Relaxed structures from a DFT study of Ca on Hf's site in HfZrO4 (P21)

They can include metastable forms and reference structures, such as a clean host or a free molecule. Learned potentials proposed many of the starting structures, and made any amorphous part.

A periodic cell (CaHf15O64Zr16, charge -2), relaxed in r2SCAN with forces of up to 0.23 eV/Å left:
96
Lattice="-0.0046 0 10.5321 10.0993 0 5.2652 -0.0023 10.1551 5.266" pbc="T T T"
O 2.226 0.811 2.007
Zr 1.179 2.544 2.45
Zr 3.857 0.025 2.792
O 2.893 3.263 3.357
O 0.218 1.276 3.886
O 5.235 1.284 3.862
O 0.195 6.327 3.871
O 0.189 3.81 4.074
O 2.884 0.73 4.614
O 7.878 0.739 4.57
O 2.871 5.782 4.576
Hf 3.875 2.546 5.095
Hf 1.176 0.013 5.424
Hf 1.179 5.071 5.44
O 2.19 3.255 5.953
O 7.256 3.28 5.955
O 2.231 8.132 6.026
O 4.851 1.284 6.474
O 4.846 6.343 6.464
O 9.788 1.356 6.575
O 4.868 3.814 6.668
O 2.138 0.694 7.199
O 7.179 0.673 7.195
O 2.116 5.695 7.231
O 7.198 5.777 7.194
Zr 1.179 2.542 7.744
Zr 6.248 2.549 7.722
Zr 1.173 7.618 7.708
Zr 6.209 7.633 7.729
Zr 8.947 0.023 8.035
Zr 3.877 0.041 8.091
Zr 3.861 5.087 8.07
Zr 8.919 5.089 8.068
O 7.953 3.241 8.6
O 2.899 3.266 8.598
O 2.877 8.341 8.629
O 7.876 8.325 8.618
O 0.068 1.347 9.038
O 5.336 1.293 9.13
O 0.168 6.357 9.142
O 5.228 6.362 9.134
O 0.202 3.833 9.342
O 5.252 3.829 9.329
O 0.195 8.902 9.314
O 5.237 8.894 9.331
O 7.931 0.728 9.834
O 2.994 0.828 9.759
O 2.85 5.832 9.841
O 7.897 5.81 9.831
Hf 3.879 2.542 10.351
Hf 8.936 2.534 10.363
Hf 3.867 7.637 10.365
Hf 8.934 7.628 10.359
Hf 6.231 0.017 10.685
Hf 1.165 5.108 10.71
Hf 6.221 5.088 10.705
Hf 6.213 10.153 10.703
O 2.215 3.319 11.229
O 7.257 3.285 11.223
O 7.226 8.341 11.217
O 2.181 8.351 11.238
O 4.884 1.292 11.724
O 9.909 1.272 11.707
O 9.889 6.314 11.723
O 4.844 6.353 11.728
O 9.911 3.796 11.943
O 4.852 8.885 11.923
O 4.89 3.825 11.953
O 9.835 8.813 11.963
O 7.208 0.716 12.443
O 2.149 5.798 12.467
O 7.205 5.789 12.456
Zr 6.237 2.551 13.001
Zr 6.225 7.637 12.989
Zr 1.151 7.657 13.005
Zr 8.914 0.001 13.32
Zr 3.854 5.082 13.329
Zr 8.916 5.086 13.335
O 7.924 3.276 13.878
O 2.874 8.339 13.893
O 7.915 8.319 13.885
O 5.235 6.347 14.386
O 0.103 8.824 14.482
O 5.246 3.815 14.604
O 5.247 8.903 14.583
O 7.894 5.823 15.106
Hf 8.944 2.525 15.631
Hf 3.874 7.608 15.617
Hf 8.919 7.643 15.611
Ca 1.195 10.133 15.925
Hf 6.222 5.078 15.965
O 7.234 8.354 16.495
O 9.887 6.381 17.008
O 9.928 3.861 17.191
O 4.852 8.902 17.187
O 9.889 8.906 17.151

A periodic cell (CaHf15O64Zr16), relaxed in r2SCAN with forces of up to 0.31 eV/Å left:
96
Lattice="-0.0046 0 10.5321 10.0993 0 5.2652 -0.0023 10.1551 5.266" pbc="T T T"
Zr 1.121 2.625 2.436
O 2.883 3.249 3.335
O 0.24 1.264 3.837
O 5.297 1.27 3.873
O 0.192 6.308 3.867
O 0.192 3.804 4.047
O 2.84 0.758 4.456
O 7.938 0.72 4.593
O 2.858 5.787 4.555
Hf 3.878 2.551 5.071
Hf 1.176 0.014 5.411
Hf 1.173 5.077 5.435
O 7.242 3.247 5.97
O 2.207 3.252 5.954
O 2.193 8.08 6.016
O 4.848 1.242 6.409
O 4.83 6.317 6.452
O 9.825 1.36 6.583
O 4.864 3.775 6.673
O 7.138 0.652 7.224
O 2.106 5.654 7.241
O 7.192 5.778 7.174
O 2.181 0.714 7.264
Zr 6.227 2.514 7.735
Zr 1.181 2.576 7.736
Zr 1.175 7.601 7.712
Zr 6.218 7.601 7.709
Zr 8.939 0.018 8.04
Zr 3.855 5.045 8.057
Zr 8.901 5.099 8.06
Zr 3.994 10.147 8.101
O 7.943 3.239 8.585
O 7.841 8.331 8.616
O 2.871 8.387 8.616
O 2.9 3.193 8.685
O 0.091 1.341 9.02
O 5.013 1.264 9.14
O 5.212 6.348 9.113
O 0.159 6.368 9.145
O 0.218 3.841 9.34
O 5.297 3.823 9.325
O 0.192 8.914 9.324
O 5.236 8.888 9.324
O 7.861 0.784 9.798
O 2.839 5.844 9.816
O 7.892 5.812 9.812
Hf 3.857 7.606 10.336
Hf 8.925 2.545 10.353
Hf 8.907 7.592 10.353
Hf 3.936 2.675 10.476
Hf 6.22 0.01 10.684
O 2.86 0.892 10.699
Hf 1.154 5.138 10.702
Hf 6.232 5.113 10.699
Hf 6.272 10.143 10.684
O 7.272 3.309 11.23
O 7.22 8.318 11.218
O 2.227 3.425 11.293
O 2.234 8.411 11.263
O 9.937 1.275 11.673
O 9.884 6.308 11.727
O 4.845 6.357 11.717
O 4.993 1.342 11.764
O 9.906 3.8 11.92
O 4.903 3.852 11.947
O 4.879 8.859 11.902
O 9.812 8.798 11.981
O 2.435 0.877 12.148
O 7.244 0.72 12.438
O 7.21 5.779 12.455
O 2.156 5.863 12.453
Zr 6.278 2.568 13.004
Zr 6.254 7.603 13.009
Zr 1.139 7.657 12.998
Zr 3.927 10.078 13.194
Zr 3.83 5.093 13.322
Zr 8.929 5.084 13.333
O 7.956 3.269 13.895
O 7.92 8.331 13.892
O 2.823 8.444 13.95
O 5.211 6.343 14.378
O 0.051 8.773 14.443
O 5.24 3.808 14.589
O 5.245 8.896 14.56
O 7.877 5.828 15.095
Hf 8.953 2.53 15.625
Hf 3.861 7.599 15.621
Hf 8.909 7.642 15.611
Ca 0.997 10.019 15.878
Hf 6.219 5.057 15.958
O 7.229 8.376 16.489
O 9.876 6.391 17.012
O 9.907 8.912 17.134
O 9.914 3.878 17.177
O 4.847 8.897 17.173
Zr 8.918 10.152 18.558

A periodic cell (CaHf15O64Zr16, charge -1, atomic moments summing to 0.9 μB), relaxed in r2SCAN with forces of up to 0.18 eV/Å left:
96
Lattice="-0.0046 0 10.5321 10.0993 0 5.2652 -0.0023 10.1551 5.266" pbc="T T T"
O 2.244 0.825 2.012
Zr 1.166 2.557 2.458
Zr 3.883 0.014 2.789
O 2.885 3.272 3.363
O 0.219 1.271 3.885
O 5.227 1.283 3.858
O 0.193 6.322 3.873
O 0.186 3.808 4.071
O 2.86 0.743 4.603
O 7.878 0.741 4.568
O 2.864 5.789 4.573
Hf 3.883 2.562 5.096
Hf 1.147 0.004 5.43
Hf 1.177 5.071 5.439
O 2.193 3.257 5.957
O 7.254 3.278 5.956
O 2.241 8.137 6.04
O 4.846 1.277 6.463
O 4.846 6.338 6.465
O 9.787 1.359 6.581
O 4.865 3.807 6.666
O 2.157 0.708 7.194
O 7.172 0.673 7.197
O 2.113 5.692 7.232
O 7.195 5.777 7.194
Zr 6.254 2.549 7.719
Zr 1.165 2.559 7.745
Zr 1.16 7.612 7.716
Zr 6.214 7.625 7.732
Zr 8.94 0.019 8.032
Zr 3.902 0.032 8.072
Zr 3.862 5.088 8.063
Zr 8.914 5.091 8.067
O 7.952 3.241 8.6
O 2.895 3.262 8.605
O 2.868 8.348 8.633
O 7.872 8.328 8.621
O 0.073 1.344 9.036
O 5.322 1.291 9.129
O 0.166 6.355 9.145
O 5.223 6.361 9.132
O 0.203 3.833 9.341
O 5.254 3.833 9.323
O 0.19 8.898 9.316
O 5.23 8.893 9.334
O 2.98 0.852 9.739
O 7.927 0.731 9.831
O 2.846 5.832 9.834
O 7.895 5.811 9.828
Hf 8.931 2.536 10.363
Hf 3.895 2.57 10.357
Hf 3.869 7.627 10.367
Hf 8.931 7.625 10.358
Hf 6.238 0.012 10.688
Hf 1.161 5.11 10.71
Hf 6.225 5.089 10.704
Hf 6.221 10.146 10.702
O 2.22 3.32 11.236
O 7.253 3.284 11.223
O 7.225 8.34 11.221
O 2.187 8.36 11.245
O 4.876 1.284 11.712
O 9.908 1.273 11.71
O 4.845 6.35 11.728
O 9.89 6.316 11.725
O 9.905 3.796 11.938
O 4.85 8.878 11.925
O 4.887 3.821 11.952
O 9.834 8.809 11.965
O 7.202 0.718 12.444
O 2.15 5.806 12.463
O 7.203 5.789 12.456
Zr 6.241 2.553 13.001
Zr 6.231 7.632 12.992
Zr 1.14 7.653 13.01
Zr 8.91 0.001 13.325
Zr 3.853 5.084 13.326
Zr 8.912 5.086 13.333
O 7.924 3.276 13.878
O 7.915 8.32 13.889
O 2.864 8.358 13.908
O 5.23 6.349 14.387
O 0.096 8.818 14.479
O 5.246 3.818 14.6
O 5.244 8.906 14.583
O 7.892 5.822 15.103
Hf 8.942 2.526 15.631
Hf 3.882 7.6 15.62
Hf 8.911 7.636 15.614
Ca 1.178 10.129 15.935
Hf 6.225 5.075 15.965
O 7.232 8.353 16.499
O 9.886 6.381 17.011
O 9.926 3.861 17.188
O 4.852 8.895 17.186
O 9.886 8.904 17.153

A periodic cell (CaHf15O64Zr16), relaxed in r2SCAN with forces of up to 0.35 eV/Å left:
96
Lattice="-0.0046 0 10.5321 10.0993 0 5.2652 -0.0023 10.1551 5.266" pbc="T T T"
O 2.261 0.855 1.938
Zr 1.148 2.546 2.468
Zr 3.841 0.019 2.802
O 2.871 3.288 3.355
O 5.223 1.265 3.848
O 0.15 1.277 3.883
O 0.194 6.334 3.874
O 0.171 3.814 4.072
O 2.834 0.766 4.593
O 7.901 0.76 4.569
O 2.869 5.791 4.588
Hf 3.861 2.55 5.08
Hf 1.13 0.054 5.419
Hf 1.167 5.083 5.435
O 2.19 3.273 5.971
O 7.238 3.266 5.972
O 2.262 8.169 6.05
O 4.835 1.24 6.429
O 4.844 6.334 6.469
O 9.783 1.352 6.574
O 4.855 3.796 6.659
O 7.12 0.689 7.212
O 2.074 0.755 7.245
O 2.11 5.695 7.239
O 7.194 5.77 7.184
Zr 6.273 2.558 7.636
Zr 1.156 2.619 7.738
Zr 1.173 7.632 7.706
Zr 6.223 7.61 7.75
Zr 8.927 0.022 8.015
Zr 3.839 5.057 8.061
Zr 8.908 5.098 8.071
O 7.924 3.271 8.591
O 7.89 8.34 8.614
O 2.88 3.251 8.673
O 2.852 8.355 8.674
O 0.121 1.364 9.065
O 5.219 6.324 9.127
O 4.831 1.137 9.205
O 0.173 6.379 9.155
O 5.29 3.769 9.335
O 0.199 3.859 9.333
O 0.195 8.922 9.329
O 5.241 8.868 9.322
O 3.453 0.744 9.707
O 7.75 0.826 9.77
O 2.847 5.823 9.848
O 7.895 5.84 9.828
Hf 3.881 7.602 10.341
Hf 8.89 2.561 10.356
Hf 8.95 7.647 10.361
Hf 3.9 2.715 10.477
Hf 1.143 5.124 10.712
Hf 6.244 5.103 10.706
Hf 6.239 10.146 10.657
O 2.174 3.333 11.243
O 7.24 3.307 11.247
O 7.276 8.37 11.234
O 2.338 8.537 11.376
O 4.908 1.329 11.716
O 9.861 1.294 11.705
O 4.857 6.346 11.734
O 9.896 6.345 11.73
O 9.886 3.829 11.926
O 4.933 8.817 11.854
O 4.871 3.85 11.96
O 9.872 8.854 11.954
O 2.151 5.841 12.445
O 7.206 0.694 12.456
O 7.215 5.787 12.454
Zr 6.246 2.546 13.015
Zr 1.103 7.643 13.007
Zr 6.268 7.611 13.007
Zr 3.721 9.921 13.029
Zr 8.931 0.022 13.33
Zr 8.921 5.103 13.339
Zr 3.835 5.107 13.353
O 7.934 3.276 13.894
O 2.826 8.302 13.941
O 7.944 8.333 13.886
O 5.239 6.334 14.399
O 0.122 8.846 14.482
O 5.253 8.869 14.533
O 5.246 3.805 14.599
O 7.887 5.835 15.102
Hf 8.969 2.537 15.623
Hf 3.898 7.605 15.637
Hf 8.921 7.643 15.609
Ca 1.226 10.131 15.922
Hf 6.207 5.092 15.952
Hf 6.212 10.104 16.003
O 7.229 8.348 16.501
O 9.882 6.394 17.014
O 9.906 8.914 17.14
O 9.911 3.866 17.186
O 4.849 8.894 17.207

A periodic cell (CaHf31O128Zr32, charge -2), relaxed in r2SCAN:
192
Lattice="10.1016 -10.1551 -0.0009 -10.1016 -10.1551 0.0009 -10.097 0 -10.5312" pbc="T T T"
Hf -13.967 -15.238 -10.362
Hf -8.923 -15.214 -10.36
Ca -18.999 -10.174 -10.402
Hf -3.873 -10.161 -10.36
Hf -13.97 -10.138 -10.372
Hf -8.921 -10.145 -10.365
Hf -13.975 -5.065 -10.36
Hf -8.917 -5.08 -10.359
O -7.876 -16.99 -9.833
O -2.871 -11.972 -9.846
O -12.946 -11.948 -9.833
O -7.899 -11.944 -9.835
O -12.939 -6.866 -9.838
O -7.899 -6.901 -9.844
O -2.841 -6.878 -9.833
O -7.865 -2.031 -9.771
O -5.246 -13.952 -9.336
O -10.291 -13.931 -9.332
O -15.305 -8.856 -9.342
O -10.284 -8.877 -9.334
O -5.25 -8.88 -9.336
O -10.303 -3.838 -9.341
O -5.237 -3.81 -9.333
O -0.314 -8.797 -9.212
O -10.262 -16.451 -9.137
O -5.209 -16.479 -9.113
O -0.258 -11.497 -9.093
O -15.33 -11.409 -9.138
O -10.279 -11.407 -9.136
O -5.244 -11.419 -9.127
O -10.279 -6.358 -9.129
O -5.224 -6.348 -9.127
O -12.987 -14.52 -8.61
O -7.935 -14.498 -8.607
O -2.892 -14.524 -8.604
O -7.941 -9.452 -8.607
O -2.929 -9.484 -8.589
O -12.978 -9.439 -8.614
O -7.974 -4.465 -8.569
O -7.864 -19.489 -8.522
Zr -8.918 -17.766 -8.08
Zr -13.974 -12.676 -8.07
Zr -8.914 -12.67 -8.066
Zr -3.86 -12.674 -8.067
Zr -13.966 -7.598 -8.067
Zr -8.905 -7.601 -8.067
Zr -3.85 -7.617 -8.07
Zr -8.92 -2.538 -8.091
Zr -1.149 -10.132 -7.759
Zr -11.275 -15.217 -7.736
Zr -6.235 -15.219 -7.728
Zr -16.342 -10.13 -7.739
Zr -11.279 -10.139 -7.74
Zr -6.224 -10.136 -7.732
Zr -11.277 -5.066 -7.739
Zr -6.231 -5.074 -7.735
O -7.212 -17.026 -7.163
O -12.254 -11.983 -7.198
O -7.205 -11.974 -7.185
O -2.176 -11.988 -7.172
O -12.247 -6.909 -7.197
O -7.187 -6.925 -7.194
O -2.151 -6.9 -7.194
O -7.214 -1.809 -7.17
O -4.87 -13.95 -6.669
O -9.916 -13.949 -6.669
O -14.964 -8.871 -6.67
O -9.916 -8.877 -6.686
O -4.866 -8.873 -6.666
O -9.923 -3.807 -6.666
O -4.867 -3.8 -6.675
O 0.216 -8.876 -6.631
O -9.909 -16.484 -6.459
O -4.842 -16.488 -6.461
O -14.94 -11.42 -6.464
O -9.898 -11.412 -6.484
O -4.855 -11.409 -6.467
O 0.194 -11.41 -6.465
O -9.898 -6.342 -6.466
O -4.848 -6.34 -6.465
O -7.252 -14.471 -5.958
O -2.199 -14.494 -5.968
O -12.302 -9.41 -5.973
O -7.245 -9.407 -5.968
O -2.195 -9.398 -5.976
O -7.247 -4.333 -5.964
O -2.2 -4.324 -5.969
O 2.881 -9.416 -5.918
Hf -6.223 -17.758 -5.437
Hf -11.273 -12.677 -5.443
Hf -6.22 -12.676 -5.428
Hf -1.17 -12.684 -5.448
Hf -11.271 -7.609 -5.441
Hf -6.219 -7.609 -5.431
Hf -1.16 -7.612 -5.441
Hf -6.227 -2.523 -5.449
Hf -8.923 -15.221 -5.09
Hf -3.873 -15.222 -5.096
Hf -13.981 -10.141 -5.097
Hf -8.924 -10.146 -5.104
Hf -3.866 -10.148 -5.102
Hf 1.178 -10.144 -5.101
Hf -8.928 -5.066 -5.099
Hf -3.875 -5.064 -5.102
O -2.843 -17.024 -4.57
O 2.201 -11.952 -4.563
O -7.901 -11.945 -4.562
O -2.839 -11.944 -4.563
O -7.898 -6.864 -4.58
O -2.836 -6.86 -4.577
O 2.207 -6.865 -4.558
O -2.853 -1.792 -4.574
O -5.246 -13.953 -4.068
O -0.197 -13.951 -4.069
O -10.29 -8.877 -4.106
O -5.235 -8.871 -4.065
O -0.192 -8.871 -4.057
O 4.856 -8.869 -4.064
O -5.25 -3.796 -4.077
O -0.199 -3.794 -4.065
O -5.222 -16.493 -3.861
O -0.179 -16.494 -3.861
O -10.299 -11.41 -3.911
O -5.221 -11.417 -3.872
O -0.179 -11.413 -3.864
O 4.863 -11.41 -3.871
O -5.228 -6.33 -3.87
O -0.176 -6.334 -3.86
O -2.898 -19.594 -3.351
O -7.949 -9.445 -3.353
O -2.875 -9.436 -3.358
O -7.947 -14.522 -3.335
O -2.889 -14.516 -3.347
O 2.155 -14.514 -3.349
O 2.149 -9.446 -3.332
O -2.898 -4.371 -3.344
Zr -3.859 -17.758 -2.795
Zr -8.941 -12.656 -2.789
Zr -3.87 -12.673 -2.804
Zr 1.182 -12.678 -2.804
Zr -8.92 -7.608 -2.795
Zr -3.855 -7.587 -2.809
Zr 1.184 -7.6 -2.797
Zr -3.88 -2.522 -2.803
Zr -6.236 -15.223 -2.473
Zr -1.183 -15.218 -2.462
Zr -11.283 -10.155 -2.477
Zr -1.178 -10.136 -2.469
Zr 3.867 -10.136 -2.474
Zr -6.234 -5.054 -2.472
Zr -1.183 -5.063 -2.462
Zr -6.22 -10.114 -2.442
O -2.177 -17.027 -1.916
O -7.219 -11.969 -1.906
O -2.153 -11.98 -1.929
O 2.889 -11.978 -1.927
O -7.211 -6.862 -1.939
O -2.141 -6.914 -1.927
O 2.904 -6.92 -1.932
O -2.222 -1.826 -1.913
O -10.032 -8.806 -1.501
O -4.86 -13.963 -1.413
O 0.177 -13.945 -1.406
O -4.759 -8.862 -1.414
O 0.193 -8.879 -1.403
O 5.229 -8.877 -1.408
O -4.872 -3.79 -1.405
O 0.195 -3.831 -1.399
O -9.995 -11.49 -1.322
O -4.855 -16.496 -1.199
O 0.202 -16.474 -1.195
O -4.84 -11.41 -1.213
O 0.201 -11.412 -1.203
O 5.223 -11.408 -1.201
O 0.202 -6.35 -1.197
O -4.847 -6.321 -1.208
O -7.096 -9.315 -0.787
O -2.202 -14.475 -0.696
O 2.847 -14.469 -0.708
O -2.168 -9.428 -0.69
O 2.854 -9.414 -0.7
O 7.882 -9.415 -0.695
O 2.876 -4.38 -0.697
O -2.201 -4.344 -0.704
Hf -1.152 -17.786 -0.165
Hf -6.222 -12.705 -0.178
Hf -1.173 -12.679 -0.174
Hf 3.876 -12.684 -0.17
Hf -6.221 -7.609 -0.189
Hf -1.168 -7.614 -0.169
Hf 3.885 -7.612 -0.174
Hf -1.161 -2.524 -0.174

A periodic cell (CaHf31O128Zr32), relaxed in r2SCAN:
192
Lattice="10.1016 -10.1551 -0.0009 -10.1016 -10.1551 0.0009 -10.097 0 -10.5312" pbc="T T T"
Ca -19.18 -10.29 -10.451
Hf -13.968 -15.24 -10.368
Hf -8.929 -15.173 -10.355
Hf -3.874 -10.164 -10.364
Hf -13.967 -10.145 -10.357
Hf -8.915 -10.142 -10.367
O -17.309 -9.252 -10.356
Hf -8.912 -5.084 -10.365
Hf -13.951 -5.036 -10.347
O -7.863 -16.882 -9.763
O -2.886 -11.985 -9.844
O -12.945 -11.939 -9.836
O -7.9 -11.939 -9.835
O -7.887 -6.901 -9.846
O -2.837 -6.878 -9.834
O -12.919 -6.842 -9.817
O -7.879 -2.047 -9.767
O -10.301 -13.917 -9.317
O -5.244 -13.943 -9.333
O -10.277 -8.875 -9.346
O -5.243 -8.879 -9.342
O -15.177 -8.802 -9.285
O -10.294 -3.847 -9.34
O -5.232 -3.807 -9.332
O -0.256 -8.788 -9.209
O -10.275 -16.425 -9.132
O -5.188 -16.45 -9.103
O -0.278 -11.518 -9.077
O -15.318 -11.407 -9.142
O -10.275 -11.398 -9.133
O -5.243 -11.411 -9.118
O -10.267 -6.357 -9.131
O -5.217 -6.346 -9.127
O -17.736 -9.263 -8.917
O -12.989 -14.522 -8.612
O -7.94 -14.457 -8.597
O -2.873 -14.511 -8.602
O -12.935 -9.451 -8.601
O -7.933 -9.453 -8.601
O -2.912 -9.477 -8.593
O -7.965 -4.477 -8.566
Zr -8.969 -17.673 -8.091
Zr -13.941 -12.697 -8.072
Zr -8.915 -12.651 -8.058
Zr -3.86 -12.671 -8.059
Zr -8.897 -7.596 -8.069
Zr -3.847 -7.615 -8.073
Zr -8.904 -2.558 -8.082
Zr -13.905 -7.585 -8.044
Zr -1.15 -10.137 -7.758
Zr -11.287 -15.188 -7.719
Zr -6.252 -15.201 -7.729
Zr -16.191 -10.162 -7.686
Zr -11.25 -10.132 -7.727
Zr -6.221 -10.136 -7.728
Zr -11.255 -5.066 -7.737
Zr -6.222 -5.082 -7.731
O -7.212 -17.031 -7.179
O -12.228 -11.998 -7.199
O -7.204 -11.97 -7.172
O -2.186 -11.968 -7.155
O -12.198 -6.912 -7.182
O -7.178 -6.934 -7.181
O -2.147 -6.893 -7.186
O -7.196 -1.771 -7.177
O -4.871 -13.959 -6.674
O -9.913 -13.941 -6.656
O -9.889 -8.871 -6.675
O -4.851 -8.881 -6.676
O 0.256 -8.877 -6.676
O -9.917 -3.809 -6.658
O -4.861 -3.797 -6.671
O -14.907 -8.876 -6.635
O -9.897 -16.476 -6.479
O -4.842 -16.495 -6.468
O -14.913 -11.416 -6.477
O -9.874 -11.402 -6.457
O -4.853 -11.417 -6.457
O 0.199 -11.411 -6.469
O -9.869 -6.338 -6.456
O -4.841 -6.34 -6.454
O 2.843 -9.392 -6.089
O -7.253 -14.472 -5.961
O -2.194 -14.491 -5.969
O -12.268 -9.417 -5.951
O -2.165 -9.391 -5.967
O -7.25 -4.32 -5.966
O -2.202 -4.33 -5.958
O -7.231 -9.412 -5.923
Hf -6.219 -17.752 -5.45
Hf -1.161 -12.688 -5.45
Hf -11.267 -12.675 -5.435
Hf -6.217 -12.696 -5.445
Hf -11.24 -7.609 -5.426
Hf -6.209 -7.611 -5.429
Hf -1.164 -7.601 -5.441
Hf -6.222 -2.539 -5.445
Hf -8.92 -15.217 -5.085
Hf -3.863 -15.23 -5.103
Hf -3.827 -10.155 -5.132
Hf -13.948 -10.139 -5.075
Hf -8.912 -10.146 -5.082
Hf 1.181 -10.147 -5.12
Hf -8.921 -5.067 -5.089
Hf -3.872 -5.08 -5.083
O -2.835 -17.032 -4.574
O -2.825 -11.947 -4.555
O 2.21 -11.949 -4.574
O 2.213 -6.861 -4.57
O -2.844 -1.788 -4.568
O -7.853 -11.912 -4.511
O -7.872 -6.864 -4.538
O -2.841 -6.888 -4.547
O -5.231 -13.957 -4.073
O -0.188 -13.95 -4.062
O -10.249 -8.877 -4.088
O -5.213 -8.902 -4.097
O -0.194 -8.877 -4.079
O 4.843 -8.88 -4.077
O -5.261 -3.823 -4.072
O -0.194 -3.795 -4.061
O -5.222 -16.496 -3.873
O -0.176 -16.489 -3.855
O -10.285 -11.415 -3.908
O -5.192 -11.445 -3.884
O -0.166 -11.406 -3.871
O 4.866 -11.42 -3.882
O -0.167 -6.34 -3.874
O -5.222 -6.366 -3.837
O 2.174 -9.435 -3.39
O -2.897 -19.583 -3.344
O -7.931 -14.506 -3.347
O -2.88 -14.531 -3.345
O 2.16 -14.529 -3.329
O -2.914 -9.464 -3.326
O -2.894 -4.375 -3.342
O -7.917 -9.44 -3.205
Zr -3.861 -17.747 -2.8
Zr -8.95 -12.678 -2.786
Zr -3.823 -12.709 -2.79
Zr 1.186 -12.673 -2.804
Zr -8.918 -7.581 -2.768
Zr -3.872 -7.629 -2.776
Zr 1.193 -7.61 -2.804
Zr -3.893 -2.536 -2.803
Zr -6.158 -10.233 -2.587
Zr -6.229 -15.229 -2.479
Zr -1.173 -15.22 -2.453
Zr -11.296 -10.163 -2.484
Zr -1.172 -10.142 -2.482
Zr 3.874 -10.139 -2.477
Zr -6.238 -5.08 -2.457
Zr -1.181 -5.084 -2.474
O -2.173 -17.031 -1.911
O -2.136 -11.979 -1.927
O 2.885 -11.975 -1.929
O -2.15 -6.922 -1.933
O 2.902 -6.916 -1.94
O -2.259 -1.821 -1.908
O -7.261 -11.875 -1.841
O -7.204 -6.93 -1.832
O -10.024 -8.82 -1.497
O -4.865 -13.963 -1.416
O 0.183 -13.937 -1.397
O -5.079 -8.884 -1.383
O 0.176 -8.889 -1.418
O 5.24 -8.879 -1.415
O 0.196 -3.86 -1.405
O -4.878 -3.801 -1.404
O 0.049 -1.395 -1.355
O -4.854 -16.495 -1.204
O 0.206 -16.473 -1.179
O -4.833 -11.413 -1.229
O 0.198 -11.404 -1.202
O 5.214 -11.409 -1.2
O 0.203 -6.365 -1.201
O -4.796 -6.325 -1.191
O -2.206 -14.464 -0.7
O 2.857 -14.477 -0.702
O -2.245 -9.377 -0.727
O 2.847 -9.405 -0.722
O 7.904 -9.429 -0.683
O -2.194 -4.35 -0.714
O 2.873 -4.362 -0.712
Hf -1.16 -17.792 -0.17
Hf -6.225 -12.714 -0.169
Hf -1.165 -12.671 -0.167
Hf 3.874 -12.68 -0.167
Hf -1.165 -7.607 -0.169
Hf 3.888 -7.617 -0.179
Hf -1.199 -2.567 -0.174
Hf -6.154 -7.466 -0.045

A periodic cell (CaHf15O64Zr16), relaxed in HSE06 with forces of up to 0.24 eV/Å left:
96
Lattice="-0.0046 0 10.5321 10.0993 0 5.2652 -0.0023 10.1551 5.266" pbc="T T T"
Zr 1.117 2.624 2.437
O 2.862 3.271 3.337
O 0.239 1.264 3.826
O 5.291 1.262 3.858
O 0.189 6.305 3.852
O 0.182 3.799 4.037
O 2.849 0.759 4.449
O 2.865 5.79 4.547
O 7.944 0.714 4.583
Hf 3.871 2.544 5.068
Hf 1.181 0.009 5.407
Hf 1.177 5.072 5.437
O 2.2 3.25 5.967
O 7.231 3.244 5.977
O 2.173 8.093 6.019
O 4.859 1.241 6.419
O 4.84 6.317 6.455
O 9.84 1.354 6.585
O 4.863 3.775 6.686
O 7.157 0.673 7.219
O 2.128 5.672 7.238
O 7.211 5.791 7.172
O 2.201 0.729 7.276
Zr 6.224 2.513 7.731
Zr 1.18 2.566 7.739
Zr 1.174 7.603 7.704
Zr 6.225 7.593 7.708
Zr 8.944 0.017 8.036
Zr 3.856 5.043 8.058
Zr 8.901 5.093 8.061
Zr 3.996 10.137 8.104
O 7.923 3.254 8.587
O 7.826 8.343 8.61
O 2.857 8.398 8.614
O 2.882 3.21 8.69
O 0.094 1.331 9.014
O 5.011 1.265 9.124
O 5.21 6.348 9.098
O 0.157 6.364 9.128
O 0.204 3.835 9.335
O 5.281 3.821 9.323
O 0.182 8.914 9.314
O 5.223 8.888 9.316
O 7.873 0.781 9.79
O 2.849 5.839 9.809
O 7.9 5.811 9.802
Hf 3.852 7.599 10.338
Hf 8.905 7.591 10.349
Hf 8.925 2.538 10.353
Hf 3.93 2.673 10.476
Hf 6.226 0.001 10.684
O 2.857 0.884 10.743
Hf 1.158 5.133 10.702
Hf 6.236 5.106 10.7
Hf 6.273 10.139 10.687
O 7.264 3.304 11.24
O 7.212 8.316 11.225
O 2.217 3.428 11.305
O 2.228 8.412 11.272
O 9.954 1.273 11.678
O 9.896 6.308 11.73
O 4.859 6.353 11.72
O 5.008 1.333 11.766
O 9.913 3.797 11.936
O 4.877 8.86 11.919
O 4.898 3.844 11.954
O 9.816 8.804 11.982
O 2.44 0.874 12.147
O 7.267 0.735 12.436
O 7.23 5.798 12.452
O 2.178 5.884 12.453
Zr 6.276 2.557 12.999
Zr 6.254 7.597 13.008
Zr 1.136 7.656 12.998
Zr 3.931 10.078 13.198
Zr 3.831 5.09 13.324
Zr 8.931 5.079 13.334
O 7.936 3.283 13.894
O 7.902 8.347 13.891
O 2.802 8.475 13.96
O 5.207 6.343 14.363
O 0.04 8.768 14.43
O 5.228 3.803 14.584
O 5.233 8.895 14.556
O 7.886 5.824 15.085
Hf 8.947 2.521 15.625
Hf 3.85 7.601 15.624
Hf 8.909 7.639 15.606
Ca 1 10.014 15.872
Hf 6.222 5.054 15.956
O 7.225 8.369 16.496
O 9.889 6.39 17.016
O 9.909 8.911 17.141
O 9.916 3.874 17.195
O 4.856 8.895 17.191
Zr 8.922 10.148 18.557
